Simulation summary

* Hf4Ru2BN [P-3m1]: MACE-MPA-0 (machine-learned potential) (remark: without LO-TO splitting) top zone-centre optical mode 437 cm⁻¹
* InBNSb [P3m1, trigonal], (11$\bar{2}$0) plane strained biaxially by +1.5%, remaining dimensions unchanged: PBEsol average distance from each atom to its closest neighbor 1.904 Å, shortest Sb–neighbor distance in the first coordination shell 2.317 Å, longest Sb–neighbour distance in the first coordination sphere 2.317 Å
* B20 RuGe [P213], +3% biaxial strain in the (001) plane: PBEsol strain energy per atom 17.21 meV/atom, avg. in-plane stress (+ = tension) 6.521 GPa
* Mn-Fe-Ga compound MnFeGa [P6$_{3}$/mmc, hexagonal]: PBE (remark: doubtful: it includes the strain energy of another functional's geometry) ΔE$_{f}$ 0.01 eV atom⁻¹
* CaCu2O4 [I41/a], -4.5% biaxial strain in the (001) plane: MACE-MPA-0 (machine-learned potential) strain energy per atom 31.01 meV/atom, avg. in-plane stress (+ = tension) -10.44 GPa
* Ruddlesden–Popper Sr$_{4}$V$_{3}$O$_{10}$, under biaxial strain of -1% in the (001) plane: PBE magnetic moment 0.04 μB per atom
* Be-Mn-Co compound Be$_{2}$MnCo [Fm$\bar{3}$m, cubic]: PBEsol magnetic moment 0.75 μB per atom
* Ag-Zn-Al-Sn compound Ag$_{3}$Zn$_{3}$AlSn [Pm, monoclinic]: PBEsol average distance from the Al site to its 10 nearest neighbors 2.923 Å
* lead palladium cobalt oxide (PbPdCo$_{2}$O$_{4}$) [P2/m, monoclinic], +1.5% uniaxial strain parallel to [010]: PBEsol volume 11.4 Å^3/atom
* magnesium zinc oxide (MgZn$_{5}$O$_{6}$) [P3m1, trigonal]: PBE theoretical density 5.003 g/cm³, average distance from each atom to its closest neighbor 2.000 Å, cell parameter a 3.291 Å, c-axis lattice parameter 15.83 Å, average distance from the Mg site to its 4 nearest neighbors 1.988 Å
* MgBrI [P3m1, trigonal], -1.6% uniaxial strain parallel to [11$\bar{2}$0]: GW (G0W0@PBE) calculated band gap E$_{g}$ 4.78 eV
* calcium copper osmium oxide (CaCu$_{3}$Os$_{4}$O$_{12}$) [Im$\bar{3}$, cubic]: PBEsol magnetic moment 0.05 μB per atom
* La2PtZnGe2 [P-6m2]: PBEsol ΔE$_{f}$ -0.89 eV atom⁻¹
* WC-type vanadium(IV) carbide, under biaxial strain of -2% in the (0001) plane: MACE-MPA-0 (machine-learned potential) strain energy per atom 12.28 meV/atom, avg. in-plane stress (+ = tension) -10.81 GPa
* lead(II) zirconate [Amm2, orthorhombic]: LDA calculated minimum direct energy gap 2.743 eV
* lanthanum zirconium oxide (La$_{4}$Zr$_{3}$O$_{12}$) [R$\bar{3}$, rhombohedral], under biaxial strain of -0.5% in the (0001) plane: PBEsol calculated band gap E$_{g}$ 3.99 eV
* LaNi2P2 [I4/mmm], on the lattice of LaNi2Ge2: PBE density of states within about 0.2 eV of the Fermi energy 0.562 states/eV per atom, directionally averaged bare plasma frequency 4.237 eV, bare in-plane plasma frequency ω$_{p}$,ab 3.982 eV, ħω_p,c 4.706 eV, directionally averaged resistivity–mean free path product 13.41 10⁻¹⁶ Ω m², ab-plane ρ × λ 14.35 10⁻¹⁶ Ω m²
* magnesium cadmium selenide (MgCd$_{2}$Se$_{3}$) [P2$_{1}$, monoclinic], under uniaxial strain of +1% in the [010] direction, other dimensions fixed: r2SCAN average distance from each atom to its closest neighbor 2.611 Å, shortest Cd–neighbor distance in the first coordination shell 2.660 Å, longest Cd–neighbour distance in the first coordination sphere 2.670 Å
* cubic gallium mononitride: HSE06+D3(BJ) calculated band gap E$_{g}$ 2.80 eV [experiment: band gap 3.3 eV (zincblende, 0 K, direct)]
* Mg$_{2}$Cd$_{4}$Se$_{3}$Te$_{3}$ [P3m1, trigonal]: PBEsol cell parameter a 4.431 Å, c-axis lattice parameter 21.67 Å, theoretical density 5.039 g/cm³, average distance from each atom to its closest neighbor 2.674 Å, shortest Te–neighbor distance in the first coordination shell 2.746 Å, longest Te–neighbour distance in the first coordination sphere 2.823 Å
* SiGe [Ama2], +1% uniaxial strain along [010]: GFN1-xTB (tight binding) calculated minimum direct energy gap 0.277 eV
* CdSn2O5 [Cmcm], -4.5% biaxial strain in the (001) plane, other dimensions held: PET-OMat-S (machine-learned potential) strain energy per atom 64.69 meV/atom, avg. in-plane stress (+ = tension) -17.48 GPa
* nickel indium antimonide (Ni$_{2}$InSb) [Immm, orthorhombic], at p = 4 GPa: PBE longest Ni–neighbour distance in the first coordination sphere 3.170 Å, volumetric strain -3.630 %
* TiTe2, sheet: r2SCAN (remark: without LO-TO splitting) top zone-centre optical mode 269 cm⁻¹
* ZnSiN2 [R3m]: PET-MAD-S 1.6 (machine-learned potential) (remark: without LO-TO splitting) top zone-centre optical mode 1014 cm⁻¹
* cesium lithium yttrium fluoride (Cs$_{2}$LiYF$_{6}$) [Fm$\bar{3}$m, cubic]: PBEsol calculated band gap E$_{g}$ 7.89 eV
* LiBSe$_{2}$ [P3m1, trigonal], under biaxial strain of +3% in the (0001) plane: revPBE+D3(BJ) min. optical phonon freq. at Γ (imag. as negative) 40.89 cm⁻¹
* CsCl-type CsAu [Pm-3m], -2.4% uniaxial strain along [001]: PBE (remark: without LO-TO splitting) top zone-centre optical mode 49 cm⁻¹
* MgZnTi2O6 [R3], -0.5% biaxial strain in the (0001) plane: PET-MAD-S 1.6 (machine-learned potential) volume 10.2 Å^3/atom
* rocksalt baria [Fm$\bar{3}$m, cubic]: rev-vdW-DF2 theoretical density 6.031 g/cm³, average distance from each atom to its closest neighbor 2.764 Å, cell parameter a 5.527 Å, average distance from the Ba site to its 4 nearest neighbors 2.764 Å [experiment: density 5.992 g/cm³ (rock salt, 298 K, X-ray density), a = 5.52 Å (sodium chloride structure, 298 K)]
* Sm-La compound SmLa [P4/mmm, tetragonal]: PBEsol density of states within about 0.2 eV of the Fermi energy 4.556 states/eV per atom, Fermi velocity averaged over the Fermi surface 1.232 10⁵ m/s, spin polarization P close to the Fermi level 70.90 %, largest single-site spin moment (m$_{max}$) 5.568 Bohr magnetons
* calcium copper phosphide (Ca$_{2}$Cu$_{6}$P$_{5}$) [I4/mmm, tetragonal], under biaxial strain of -1% in the (001) plane: PBE density of states within about 0.4 eV of the Fermi energy 0.214 states/eV per atom, strain energy per atom 2.078 meV/atom